First-principles data

Crystal; Case; Theory; Remark; Result
Hf0.5Zr0.5O2 (polar orthorhombic Pca2₁) doped with Sm on 6.25% of the cation sublattice and charge-balanced by vacancies on 1.56% of O sites; zero pressure, single Hf15Zr15Sm2O63 SQS realization, uniform (no nucleation or domain walls) switching via Pbcm with through-plane O displacement past the cations; HSE06 on r2SCAN+rVV10 geometries; 4f levels left out; theoretical Eg (at the transition state) 4.92 eV
boron-doped GaN, hexagonal BN-like polymorph with planarity enforced, 8.33% cation-site doping; epitaxial constraint: wurtzite-phase (0001), biaxial strain -3%, single quasirandom configuration, Ga44B4N48; HSE06 on r2SCAN+rVV10 geometries; this method missed its lab check; theoretical Eg (counting any defect levels) 3.03 eV
anatase TiO2 supercell of 8 formula units with 4 Ti replaced by Ga and 2 O vacancies; lowest-energy configuration found, zero stress, space group P1; DD-PBE0 on r2SCAN+rVV10 geometries; "not checked against measurements; the anatase cell is probably only metastable; the anatase cell is partly reconstructed"; theoretical Eg 4.87 eV
antipolar Pbca phase of Hf0.5Zr0.5O2 with Y and Ta substituted on 12.5% and 12.5% of the cation sites, respectively; fully relaxed, single Hf12Zr12Y4Ta4O64 SQS; DFT (LDA); not checked against measurements; theoretical Eg (counting any defect levels) 3.47 eV
Y/Al co-doped SrTiO3 perovskite (4 Y replacing Sr and 4 Al replacing Ti per 8 f.u.); one SQS realization, zero-stress geometry, s.g. P1; DFT-PBEsol; not checked against measurements; theoretical Eg 2.60 eV
ZrO2 (polar orthorhombic, Pca2_1) co-doped with Gd on 6.25% and Ti on 3.12% of cation sites, with charge-compensating vacancies on 1.56% of the O sublattice; fully relaxed, single Zr29Gd2TiO63 SQS; hybrid DFT (HSE06); "not checked against measurements; 4f levels left out"; theoretical Eg (counting any defect levels) 4.55 eV
antipolar Pbca phase of HfO2 with Lu and Nb substituted on 12.5% and 12.5% of the cation sites, respectively; fully relaxed, single Hf24Lu4Nb4O64 SQS; DFT-PBEsol; not checked against measurements; theoretical Eg (counting any defect levels) 2.89 eV
single-layer AlS with a GaSe-type structure stacked on polar single-layer α-In2Se3; 2×2 on √3×√3 cells, rotated by 30°, the polar layer strained to fit, the polar layer's dipole towards GaSe-type AlS, which lies on its fourfold side; optB86b-vdW; not checked against measurements; theoretical Eg 0.78 eV